{"formula": "TaW3", "sg": "Ama2", "case": "+1.5% uniaxial strain along [001]", "xc": "DFT-PBE", "near-Fermi-level density of states (DOS, window half-width ≈ 0.2 eV) [states/eV per atom]": 0.647, "strain energy Es [meV per atom]": 2.414, "uniaxial tensile stress (negative in compression) [GPa]": 3.257}
{"formula": "Pd2Pt2GeSi3", "sg": "#6", "case": "on the lattice of Pd2Ni2GeSi3", "xc": "r2SCAN+rVV10", "near-Fermi-level density of states (DOS, window half-width ≈ 0.2 eV) [states/eV per atom]": 0.248}